Calculated properties

Calculations on SbSeS (space group Cm, no. 8) with HSE06+D3(BJ) yield an electron effective mass of 0.22 electron masses.
Calculations on intermetallic V₅Cr (space group Cmmm, no. 65) with HSE06 (remark: doubtful: it relaxed to a cell whose proportions differ from the given one's by over 8%) yield a density of states within about 0.4 eV of the Fermi level of 0.770 states/eV per atom.
Calculations on cesium sodium indium hydride (Cs₂NaInH₆) (space group Fm3̄m, no. 225) (pressure: 4.5 GPa) with TPSSh yield a calculated band gap of 2.53 eV.
With PBEsol, we obtain for scandium aluminum nitride (Sc₂AlN₃) (space group Immm, no. 71) a formation energy of -1.76 eV per atom.
Calculations on distrontium stannate (space group Cmce, no. 64) with MACE-MPA-0 (machine-learned potential) yield a formation energy of -2.54 eV per atom.
Calculations on In₄N₃Sb (space group P3m1, no. 156) (constrained to the In₄N₃As lattice) with BEEF-vdW yield a density of states within about 0.2 eV of the Fermi level of 0.237 states/eV per atom.
Calculations on sodium yttrium silver selenide (NaY₂AgSe₄) (space group P2/m, no. 10) with rev-vdW-DF2 yield a calculated smallest direct gap of 1.942 eV.
With PET-OMat-S (machine-learned potential), we obtain for NiAg4Al5 (space group P4/mmm) (remark: without LO-TO splitting) a highest zone-center phonon of 307 cm⁻¹.
Calculations on intermetallic TiTaWGa (space group F4̄3m, no. 216) with LDA (remark: doubtful) yield a mean Fermi velocity of 2.232 10⁵ m/s.
Calculations on CoNiZn2 (space group P4/mmm) with TM yield a formation energy of -0.15 eV per atom.
Calculations on Cs₂SeI₄ (space group I4/mmm, no. 139) with PBEsol yield a calculated band gap of 1.49 eV.
With PBEsol, we obtain for half-Heusler HfIrSb (remark: without LO-TO splitting) a highest zone-center phonon of 177 cm⁻¹.
Calculations on magnesium lutetium titanium oxide (MgLu₂TiO₆) (space group R3̄, no. 148) with DD-RSH-CAM+SOC yield a calculated band gap of 6.63 eV.
Calculations on GaAl4N5 (space group R3m) with PBEsol yield a transverse speed of sound in a polycrystal of 5.489 km/s and an elastic Debye temperature of 825.0 K.
With SCAN+rVV10, we obtain for β-silyl rubidium a formation energy of -0.21 eV per atom.
Calculations on magnesium zinc oxide (MgZnO₂) (space group I4₁/amd, no. 141) with PBEsol yield a volume of 9.5 Å³ per atom.
Calculations on Ca₂SnGeSe₄ (space group P2/m, no. 10) (-0.75% (001) biaxial strain) with r2SCAN yield an energy relative to the unstrained cell of 0.794 meV/atom and a mean in-plane stress, positive in tension of -0.662 GPa.
Calculations on copper zinc chloride (Cu₂ZnCl₄) (space group I4̄2m, no. 121) with HISS+SOC yield an elastic constant C13 of 18.93 GPa, an elastic constant C33 of 33.11 GPa, an elastic constant C44 of 14.62 GPa, a Poisson's ratio (Hill average) of 0.303, a longitudinal speed of sound in a polycrystal of 3.089 km/s and a transverse speed of sound in a polycrystal of 1.644 km/s.
With r2SCAN, we obtain for Cu₄Zn₂Si₂SeS₇ (space group Pm, no. 6) an electron effective mass of 0.24 electron masses.
Calculations on beryllium mercury sulfide (BeHg₄S₅) (space group I4̄, no. 82) with r2SCAN yield an electron effective mass of 0.08 electron masses.
Calculations on intermetallic IrAuIn₂ (space group Fm3̄m, no. 225) with PBEsol yield a formation energy of 0.02 eV per atom.
With MACE-MPA-0 (machine-learned potential), we obtain for Ta3WCo2 (space group Fmm2) (+1.5% biaxial strain in the (001) plane, other dimensions held) (remark: without LO-TO splitting) a highest zone-center phonon of 191 cm⁻¹.
Calculations on LiAgGa2S4 (space group I-4) with r2SCAN yield a lattice constant a of 5.671 Å, a lattice constant c of 10.33 Å, a density of 3.823 g/cm³ and a mean distance to the nearest neighbour of 2.336 Å.
With AM05, we obtain for lanthanum zirconium oxide (La₃ZrO) (space group Pm3̄m, no. 221) a density of states within about 0.2 eV of the Fermi level of 1.015 states/eV per atom, a shear modulus (Hill average) of 32.54 GPa, a Young's modulus (Hill average) of 84.02 GPa, an elastic constant C11 of 102.9 GPa, an elastic constant C12 of 49.15 GPa and an elastic constant C44 of 36.96 GPa.
With PET-OMAD-S+D3(BJ) (machine-learned potential), we obtain for Ba2LaBiO6 (space group C2/m) (-4.5% uniaxial strain along [010]) (remark: without LO-TO splitting) a highest zone-center phonon of 633 cm⁻¹.
Calculations on ScZrRhCu (space group F-43m) (+0.75% biaxial strain in the (001) plane) with r2SCAN yield a density of states within about 0.2 eV of the Fermi level of 0.696 states/eV per atom, a mean Fermi velocity of 4.226 10⁵ m/s, an energy relative to the unstrained cell of 0.986 meV/atom and a mean in-plane stress, positive in tension of 1.187 GPa.
With BLYP, we obtain for Li₂YScSe₂S₂ (space group P2/m, no. 10) a volume of 21.8 Å³ per atom.
Calculations on ScSeCl (space group F4̄3m, no. 216) with r2SCAN yield a hole mass (harmonic mean over directions) of 0.553 m_e and a median energy of the optical transitions of 4.185 eV.
With r2SCAN+D3(BJ), we obtain for Hf₂TiSe₄Te₂ (space group P3m1, no. 156) a formation energy of -1.28 eV per atom.
With r2SCAN, we obtain for molybdenum(IV) selenide (space group Pnnm, no. 58) a density of states within about 0.2 eV of the Fermi level of 0.436 states/eV per atom, a Drude plasma energy (mean over directions) of 2.411 eV and a resistivity times mean free path, ρλ (mean over directions) of 31.30 10⁻¹⁶ Ω m².
With TM, we obtain for magnesium silver gallium telluride (Mg₂AgGaTe₄) (space group I4̄2m, no. 121) (+4.5% uniaxial deformation along [001]) an energy relative to the unstrained cell of 5.463 meV/atom and a uniaxial stress, positive in tension of 1.045 GPa.
Calculations on In₂Al₅P₃Bi₄ (space group R3m, no. 160) with HSE06 yield a formation energy of -0.15 eV per atom.